First-principles data

O_i in a-In-Ga-O (In:Ga = 2:1), at a site where it rests at charge 0 as a peroxide ion, with O bonded to Ga at 2.14 Å, In at 2.24 Å, In at 2.44 Å, and O bonded to Ga at 2.05 Å, In at 2.23 Å, In at 2.40 Å, In at 2.63 Å
functional: DD-PBE0
remark: a learned potential made the glass; not checked against measurements, and a related check on crystals missed; a single hole may be bound too weakly; one site in one model
effective correlation energy U_eff: -0.58 eV

an interstitial O2 molecule in amorphous In-Ga-Zn oxide (In:Ga:Zn = 1:2:1), at a site beside a void where it rests at charge 0 as a triplet O2 molecule, with O bonded to no metal, and O bonded to no metal
functional: HSE
remark: a learned potential made the glass; not checked against measurements, and a related check on crystals missed; one site in one model
effective correlation energy U_eff: 0.48 eV

Ga vacancy near the interface of Al2O3 on GaN(0001), 0.8 Å into the GaN from interface 1, the Ga face, (0001), of GaN against Al2O3, at a site bonded to 3 N + 1 O
functional: HSE
remark: one site in one model; the defect moves or rebonds away from this site; includes a wider rearrangement of the stack; not converged with the cell's size; a broken-symmetry spin state; this method missed its lab check
spacing of the (q/q−1) and (q+1/q) charge transition levels, U_eff = ε(q/q−1) − ε(q+1/q), at q = +1: -0.03 eV
spacing of the (q/q−1) and (q+1/q) charge transition levels, U_eff = ε(q/q−1) − ε(q+1/q), at q = 0: -0.79 eV

interstitial H near the Si(001)/Si₄O₅N₂ interface, 2.5 Å into the Si from interface 2, bonded to 2 Si at charge +1, bonded to 1 Si at charge -1
functional: r²SCAN
remark: one site in one model; its depth differs with its charge; the same calculation in HSE06 missed its lab check
spacing of the (q/q−1) and (q+1/q) charge transition levels, U_eff = ε(q/q−1) − ε(q+1/q), at q = 0: -0.09 eV

nitrogen substituting for oxygen in amorphous indium gallium zinc oxide (In:Ga:Zn = 2:1:1), at an O site originally bonded to Zn at 1.92 Å, Zn at 2.02 Å, In at 2.09 Å, In at 2.15 Å
functional: HSE
remark: a learned potential made the glass; not checked against measurements, and a related check on crystals missed; a single hole may be bound too weakly; one site in one model
effective correlation energy U_eff: -0.53 eV

a C dangling bond (backed by three Si) near the interface of SiO2 on the polar faces of 4H-SiC (model 3), 1.0 Å into the 4H-SiC from interface 2, the C face, (000-1), of 4H-SiC against SiO2
functional: TASK
remark: one site in one model; the same calculation in HSE06 failed its lab check
spacing of the (q/q−1) and (q+1/q) charge transition levels, U_eff = ε(q/q−1) − ε(q+1/q), at q = 0: 1.80 eV

nitrogen incorporated in place of oxygen in the amorphous InGaZnO₄ network, at an O site originally bonded to Ga at 2.02 Å, In at 2.11 Å, In at 2.16 Å, In at 2.29 Å
functional: HISS
remark: a learned potential made the glass; not checked against measurements, and a related check on crystals missed; a single hole may be bound too weakly; one site in one model; includes a lasting rearrangement of the glass
effective correlation energy U_eff: -0.21 eV

near-interface oxygen vacancy in a-Al₂O₃/a-InGaZn₄O₇, 3.7 Å into the amorphous InGaZn4O7 from interface 1, at a site bonded to 1 In + 3 Zn
functional: HSE
remark: one site in one model; not converged with the cell's size; a lower structure may be missing; this method missed its lab check
spacing of the (q/q−1) and (q+1/q) charge transition levels, U_eff = ε(q/q−1) − ε(q+1/q), at q = +1: -0.87 eV

a-In-Ga-Zn-O (In:Ga:Zn = 2:1:3) containing an O_i defect, at a site where it rests at charge 0 as a peroxide ion, with O bonded to Zn at 1.95 Å, Zn at 2.13 Å, In at 2.24 Å, and O bonded to Zn at 2.02 Å, Ga at 2.16 Å, Zn at 2.47 Å
functional: HSE06 (relaxed in HSE06)
remark: a learned potential made the glass; not checked against measurements, and a related check on crystals missed; one site in one model; includes a lasting rearrangement of the glass; a lower form of another sort isn't counted
effective correlation energy U_eff: -1.25 eV

a-In-Ga-Zn-O (In:Ga:Zn = 3:2:1) containing an O_i defect, at a site where it rests at charge 0 as a peroxide ion, with O bonded to Ga at 1.94 Å, Ga at 2.00 Å, and O bonded to Zn at 1.97 Å, Zn at 2.35 Å
functional: HSE
remark: a learned potential made the glass; not checked against measurements, and a related check on crystals missed; a single hole may be bound too weakly; one site in one model
effective correlation energy U_eff: -0.33 eV

O_i in a-In-Ga-O (In:Ga = 1:1), at a site where it rests at charge 0 as a peroxide ion, with O bonded to Ga at 1.91 Å, In at 2.34 Å, and O bonded to In at 2.13 Å, In at 2.28 Å
functional: DD-PBE0
remark: a learned potential made the glass; not checked against measurements, and a related check on crystals missed; a single hole may be bound too weakly; one site in one model; includes a lasting rearrangement of the glass
effective correlation energy U_eff: -0.52 eV

interstitial H near the interface of amorphous Al2O3 on amorphous In3GaZn2O8, 2.8 Å into the amorphous In3GaZn2O8 from interface 1, bonded to 1 O at charge +1, bonded to 1 In + 1 Zn at charge -1
functional: HSE
remark: one site in one model; its depth differs with its charge; this method missed its lab check
spacing of the (q/q−1) and (q+1/q) charge transition levels, U_eff = ε(q/q−1) − ε(q+1/q), at q = 0: -3.75 eV